- gaseous AlC6H16NO in the saturated vapor over solid Al2(C4H10NO)2(Me)4 (C4H10NO has SMILES CNCCC[O-]), crystal of discrete molecules packed in P21/c, 2 f.u. in the primitive cell: r²SCAN+rVV10//rev-vdW-DF2 (remark: the same calculation in rev-vdW-DF2 missed its lab check on differences between like compounds; melting and decomposition are ignored) vapour-phase mole fraction at the temperature where the vapour pressure reaches 1 Torr 0.72
- TiAl3 in I4/mmm, interstitial B, most stable site, B taken from α-rhombohedral B: RPBE on rescaled r²SCAN geometries (remark: not checked against measurements) dissolution energy neglecting zero-point vibrations 0.91 eV
- low-density a-InGaZnO$_{4}$ model with ρ = 5.53 g·cm⁻³, 96 O atoms, pristine, quenched model 5: DFT-r2SCAN (remark: not checked against measurements; a learned potential made the glass) average initial-state chemical shift in O 1s binding energy for the 7 atoms coordinated to 2 Ga and 1 Zn, with respect to the mean over all oxygen atoms 0.15 eV, average initial-state chemical shift in O 1s binding energy for the 6 atoms coordinated to 1 Ga and 2 Zn, with respect to the mean over all oxygen atoms 0.10 eV, average initial-state chemical shift in O 1s binding energy for the 7 atoms coordinated to 1 Ga and 3 Zn, with respect to the mean over all oxygen atoms -0.13 eV, average initial-state chemical shift in O 1s binding energy for the 10 atoms coordinated to 2 In and 1 Ga, with respect to the mean over all oxygen atoms -0.06 eV, average initial-state O 1s binding energy shift of the 9 atoms coordinated by 2 In, 1 Ga and 1 Zn relative to the overall O average 0.31 eV, average initial-state chemical shift in O 1s binding energy for the 4 atoms coordinated to 2 In and 1 Zn, with respect to the mean over all oxygen atoms -0.45 eV
- vacancy-compensated Ba-doped Pca2₁ HfO$_{2}$, Ba on 3.12% of cation sites and vacancies on 1.56% of O sites, film orientation (111), +1% biaxial strain, single quasi-random Hf$_{31}$BaO$_{63}$ supercell, lowest unconstrained path located for switching 32 formula units: r²SCAN+rVV10 transition-state volume per cation 33.54 Å³, theoretical band-gap energy (at the transition state) 4.62 eV
- reaction Mo(CH2CHCH2)Cp(CO)2(g) + 3/2 (CH3)2NNH2(g) → Mo(s) + 13/6 CH3CHCH2(g) + 3/2 CH3NCH2(g) + 3/2 HCN(g) + 2 CO(g): CCSD(T) with measured sublimation enthalpies reaction enthalpy ΔH at T = 298 K 1.51 eV
- silicon (Si), Zn–As complex (Zn$_{Si}$–As$_{Si}$), charge +1, spin 1, about C3v symmetry, nucleus: Zn with 3 Si at 2.43 to 2.44 Å and 1 As at 2.44 Å, part of the defect and with the most spin: DD-PBE0 on HSE06 geometries (remark: the ground state is unsure; probably depends on the cell's size; the isotropic part lacks core polarization) a$_{iso}$(⁶⁷Zn) -14.0 MHz, ⁶⁷Zn anisotropic hyperfine constant b (A∥ = a + 2b) -4.23 MHz
- bare Ru(0001), reaction Ru(EtCp)(NC4H4) → C11H12NRu* + H* (by C-H scission; Ru(EtCp)(NC4H4) = (ethylcyclopentadienyl)(pyrrolyl)ruthenium) at a full inhibitor layer of aniline (bound by aniline → C6H6N* + ½ H2; 1.9 per nm²), 1.57 nm² cell, gas at 10 Pa: transition-state theory on r²SCAN+rVV10 (remark: not checked against measurements; a spectator ligand has slipped on or left its metal; no path to this product was searched; the inhibitors move aside, over an unknown barrier; with estimated vibrations) log10 k$_{r}$ (reverse reaction, k$_{r}$ in s⁻¹) at 250 °C 5.4
- a-SiO$_{2}$ surface, OH coverage 4.1 nm⁻², reaction O-H* + Hf(NEtMe)4 → O-Hf(NEtMe)3* + HNEtMe (first ligand exchange), 1.45 nm² simulation cell: HSE06-D3(BJ)//r²SCAN+rVV10 (remark: r2SCAN+rVV10 missed its lab check on barriers; a barrierless path may exist; a lower path may exist; one patch of a glass that a learned potential made) energy barrier measured from the adsorbed state 0.15 eV, apparent activation energy (TS relative to the separated reactants) -1.33 eV, reverse activation barrier measured from the adsorbed final state 1.07 eV, E$_{a}$,overall incl. desorption (largest energy increase from any state to a later one) 0.21 eV